rutile-phase TiO2 containing 2 Ga and 1 W in place of Ti atoms per 16 formula units, lowest arrangement found, stress-free, space group Fmm2, the ideal rutile cell's axes a ≤ b
functional: r2SCAN+rVV10
remark: not checked against measurements
length of lattice vector a: 4.589 Å
unit cell parameter b: 4.589 Å
cell parameter along the c axis: 2.953 Å
formula unit volume V_fu: 31.10 Å3
largest deviation of α, β or γ from 90°: 0.3 deg

(In, Ta) co-doped anatase TiO2 (1 In_Ti + 1 Ta_Ti in 16 f.u.), lowest arrangement found, stress-free, space group Pm, the ideal anatase cell's axes a ≤ b
functional: r2SCAN+rVV10
remark: not checked against measurements
length of lattice vector a: 3.790 Å
unit cell parameter b: 3.800 Å
cell parameter along the c axis: 9.684 Å
formula unit volume V_fu: 34.87 Å3
largest deviation of α, β or γ from 90°: 0.1 deg

cubic zinc-blende AlN with 25% of the cations substituted by Sr and 25% by Sn, stress-free, one quasi-random Al24Sr12Sn12N48 cell
functional: r2SCAN+rVV10
remark: not checked against measurements
unit-cell dimension a: 4.788 Å

Be (space group P6_3/mmc, #194)
functional: DFT (PBEsol)
length of lattice vector a: 2.258 Å
unit-cell edge length c: 3.560 Å

polar orthorhombic (Pca21) Hf0.75Zr0.25O2 with Al on 6.25% of the cation sites and compensating vacancies on 1.56% of the O sites, stress-free, one quasi-random Hf23Zr7Al2O63 cell
functional: r2SCAN+rVV10
remark: not checked against measurements
unit-cell dimension a: 5.233 Å
b-axis lattice parameter: 5.007 Å
unit-cell edge c: 5.041 Å

layered hexagonal AlN doped with 8.33 cat% Y, held flat, clamped to the wurtzite phase's (0001) plane at -1% biaxial strain, one quasi-random Al44Y4N48 cell
functional: DFT-LDA
remark: not checked against measurements
unit-cell dimension a: 3.118 Å
unit-cell edge c: 4.511 Å

Pca2₁ ZrO2 with Ba on 6.25% and Ta on 12.5% of the cation sites, stress-free, one quasi-random Zr26Ta4Ba2O64 cell
functional: DFT-LDA
remark: not checked against measurements
unit-cell dimension a: 5.242 Å
b-axis lattice parameter: 5.052 Å
unit-cell edge c: 5.049 Å

rock salt AlN with Be on 8.33% of the cation sites and Sn on 8.33% of the cation sites, stress-free, one quasi-random Al40Be4Sn4N48 cell
functional: r2SCAN+rVV10
remark: not checked against measurements
unit-cell dimension a: 4.086 Å